At the GGA-PBEsol level, HfCuZn (space group P-62m) shows an incompressibility of 142 GPa.